First-principles data

With r²SCAN+rVV10, we obtain for the etch step CHF3(g) → CHF2 (on 1 Pd) + F (on 3 Pd) (CHF3 breaking its C-F bond) on clean Pd(111) (surface unit cell of 1.05 nm²) (remark: not checked against measurements; r2SCAN+rVV10's magnetism here may be an artefact) an activation barrier relative to the adsorbed state of 1.91 eV, a relative energy of the transition state, with the separated reactants as zero of 1.60 eV, an Ea,rev of 1.38 eV and an Ea,overall (largest rise from any state to a later one) of 1.91 eV. Calculations on a Ga atom (with a share of the trapped electrons; neighbours O at 1.92, 1.94 and 1.94 Å; nearest metal Zn at 2.48 Å; 3.1 Å from the defect) at interstitial H (charge -1; as a hydroxyl; nearest metals Ga at 2.4 Å, Ga at 2.5 Å, Zn at 2.8 Å, Ga at 2.9 Å and Ga at 3.1 Å) in amorphous InGaZnO4 with HSE06 on r²SCAN geometries (remark: such values missed their lab check; a learned potential made the glass; metals trap two of the electrons, and in HSE06 such forms are almost never as stable as charge +1) yield a ⁷¹Ga quadrupole coupling constant (C_Q) of -28.0 MHz and an EFG tensor asymmetry of 0.07. Calculations on a Zn atom (bonded to 4 O at 1.92 to 2.05 Å) (the higher in coupling of 2 such) in amorphous ternary oxide containing indium and zinc in a mole ratio of 1 to 1 (defect-free, melt-quenched sample 2) with r2SCAN (remark: such values missed their lab check; a learned potential made the glass) yield a ⁶⁷Zn NMR quadrupolar coupling parameter C_Q of 23.7 MHz and an EFG tensor asymmetry of 0.58. Calculations on a single Pt adatom on Mo(110) with RPBE (remark: the same calculation in r2SCAN+rVV10 missed its lab check on barriers) yield a lowest-barrier direction's hop activation energy of 0.500 eV. Calculations on a neutral Cu atom interacting with a neutral La atom in vacuum (lowest state found, E(AB) − E(A) − E(B)) with scalar-relativistic PBE0 (remark: not checked against measurements) yield a V(r = 0.7 Å) of 731.1 eV, a V(r = 0.8 Å) of 430.9 eV, a V(r = 0.9 Å) of 254.1 eV, a V(r = 1 Å) of 152.9 eV, a V(r = 1.1 Å) of 94.44 eV and a V(r = 1.2 Å) of 59.48 eV. With PBE0-D3(BJ)/SMD//B3LYP-D4, we obtain for [SiH2(BH3)(SiH2OH)]⁻ + CH3C(O)OOH → [SiH2(BH3)(OSiH2OH)]⁻ + CH3COOH (in water) (in pure water, 1 M undissociated molecules, continuum solvation only) (remark: checked against only a few measurements) a Gibbs free energy change for the reaction at 25 °C of -507.8 kJ mol⁻¹. Calculations on the gas-phase dissociative electron attachment e⁻ + AlCl2(NEt2) → AlCl(NEt2) + Cl⁻ with PBE0-D3(BJ)//ωB97X-D3(BJ) (remark: not checked against measurements) yield a thermochemical threshold at 0 K of 1.44 eV. Calculations on an In atom (bonded to 6 O at 2.09 to 2.33 Å) in amorphous In-Ga-Zn oxide (In:Ga:Zn = 2:1:2) (defect-free, quenched sample 2) with r²SCAN with semicore states (remark: such values missed their lab check, which had only other elements; a learned potential made the glass) yield a ¹¹⁵In C_Q of -221 MHz. With ωB97M-V//r²SCAN+rVV10 with a CCSD(T) cluster correction, we obtain for the reaction O-H* + IiPr → O* and (IiPr·H)* (IiPr = 1,3-diisopropylimidazol-2-ylidene) on methylated amorphous SiO2 with 2.8 Si-CH3/nm² and 1.4 OH/nm² (model of SiOCH) (1.45 nm² surface unit cell) (remark: not checked against measurements; one patch of a glass that a learned potential made; the slab may have a lower form) a ΔE, separated reactants → adsorbed products of -1.56 eV. Calculations on CoCl* -> Co* + Cl* on Co/Si-terminated CoSi (100) with rev-vdW-DF2 (remark: this method missed its lab check) yield an activation energy from the adsorbed reactant of 0.80 eV. With r²SCAN-D4//ωB97X-D3(BJ), we obtain for the gas-phase DEA channel Si(SiH3)F + e⁻ → SiF + SiH3⁻ (remark: not checked against measurements) a thermochemical threshold at 0 K of 0.97 eV. With LDA, we obtain for HfO2:(Al,V) in the polar Pca2₁ phase, on 6.25% and 6.25% of cation sites respectively (mechanically free, single Hf28Al2V2O64 SQS, monodomain, long axis as 1, polarization as 3, sign of P taken from the fluorite reference) (remark: not checked against measurements) an effective piezoelectric coefficient d33,f of a clamped film along c of -4.58 pm/V.